DFT results

Q: What does PBEsol, on the structure from r2SCAN+U, of the electrons alone give for TlCrCl3 [C2/c]?
A: The PBEsol refractive index is 2.186 and the Δn (PBEsol) is 0.287.

Q: What does PBEsol, on the structure from r2SCAN, of the electrons alone give for CuZnBS3 [C2221, no. 20]?
A: The PBEsol refractive index is 2.770 and the Δn (PBEsol) is 0.090.

Q: What does PBEsol, on the structure from r2SCAN, of the electrons alone give for Ca3O(CN2)2 [P-3m1, no. 164]?
A: The PBEsol refractive index is 1.884 and the Δn (PBEsol) is 0.385.

Q: What does PBEsol, on the structure from r2SCAN+rVV10, of the electrons alone give for WNBr3 [Pmc21, no. 26]?
A: The PBEsol refractive index is 2.512 and the Δn (PBEsol) is 0.454.

Q: What does PBEsol, on the structure from r2SCAN+rVV10, of the electrons alone give for Hg3CrO6 [P-1, no. 2]?
A: The PBEsol refractive index is 2.457 and the Δn (PBEsol) is 0.323.

Task: estimate the PBEsol, on the structure from r2SCAN, of the electrons alone result for Mn3O(CN2)2 [R-3m, no. 166].
Answer: PBEsol refractive index 2.845 and Δn (PBEsol) 0.991